With optB86b-vdW, we obtain for AlTaNi2 (P4/mmm) (remark: doubtful) a mean Fermi velocity of 4.567 10⁵ m/s. Calculations on Co3Si (Pmmn) with PET-OMat-S (machine-learned potential) yield a formation energy of -0.28 eV/atom. Calculations on C3H20N4Se10 (Fmm2) with DFT (LDA) yield an electron effective mass of 1.06 m_e. Calculations on Ag2Al5 (C2/m) with PET-OMat-S (machine-learned potential) yield a volume of 16.7 Å³/atom. Calculations on InAl6Sb7 (R3) (using the InGa6Sb7 cell parameters) with HSEsol yield a calculated band gap of 1.69 eV. With DFT (LDA), we obtain for Ca4AgTiN2 (Amm2) a density of states within about 0.2 eV of the Fermi level of 0.547 states/eV per atom, a spin polarisation near the Fermi level of 30.08 % and a largest spin moment on one atom of 2.126 μB. With DFT-r2SCAN, we obtain for Sr12Si3GeO4 (Pm) an electron effective mass of 0.19 m_e. Calculations on ScV2 (P6/mmm) with DFT-HSE06 yield a calculated band gap of 0.00 eV. Calculations on CuCo2Sn2 (Pmma) (+0.8% biaxial strain in the (100) plane) with DFT-r2SCAN yield a magnetic moment of 0.33 μB/atom. Calculations on C8H4N2Se2 (P21/c) with evGW0@PBEsol yield a calculated smallest direct gap of 4.983 eV. With MS-PBEl, we obtain for Cs3TaSe4 (I-42m) (at 1.5 GPa) a volume of 48.3 Å³/atom. Calculations on AcLaTl2Te3Se (C2/m) (biaxially strained by -0.5% in the (001) plane) with DFT-r2SCAN yield a volume of 38.0 Å³/atom. Calculations on Ca6In2O (Fm-3m) with HSE03 yield a density of states within about 0.2 eV of the Fermi level of 0.932 states/eV per atom, an elastic constant C11 of 17.09 GPa, an elastic constant C12 of 44.56 GPa and an elastic constant C44 of 35.27 GPa. Calculations on NbAsO5 (P4/nmm) with DFT-PBEsol yield a static dielectric constant of 15.4. With DFT (LDA), we obtain for Cs3VTe4 (I-43m) (remark: without LO-TO splitting) a highest zone-center phonon of 313 cm-1. Calculations on brannerite-type ZnV2O6 (C2/m) (-1.5% biaxial strain in the (010) plane) with DFT-PBEsol (remark: doubtful) yield an electron effective mass of 2.66 m_e. Calculations on HfTi2SiO8 (Pmmn) with MACE-MPA-0 (machine-learned potential) yield a volume of 10.4 Å³/atom. Calculations on TlCuBrI (P3m1) with DFT-PBEsol (remark: doubtful) yield a hole mass (harmonic mean over directions) of 0.622 m_e. With DFT-r2SCAN, we obtain for HgInPb (C2/m) a volume of 28.5 Å³/atom. With DFT-PBEsol, we obtain for Ta5Mn4Fe (P4/mmm) a transverse speed of sound in a polycrystal of 2.746 km/s and an elastic Debye temperature of 381.2 K. With revTPSS, we obtain for BaCaScNbO6 (R3) a hole mass (harmonic mean over directions) of 3.212 m_e. Calculations on Ni2CuSe6 (C2/m) (-1% uniaxial strain along [010]) with DFT-PBEsol yield a longest distance from Cu to its first shell of neighbours of 2.530 Å and a mean transverse strain of 0.390 %. With DFT-r2SCAN, we obtain for ZrPd (P4/nmm) an elastic Debye temperature of 297.0 K. Calculations on Nb5Cu (P4/mmm) with SevenNet-l3i5 (machine-learned potential) yield a lowest optical phonon at the zone centre (negative if imaginary) of 70.47 cm⁻¹.